Calculated properties

crystal & space group & method & volume [Å³/atom] \\
\hline
Tl3InCl4 & P4mm & r2SCAN+rVV10 & 27.6 \\
RbLiSn2P2 & P-3m1 & optB88-vdW & 26.9 \\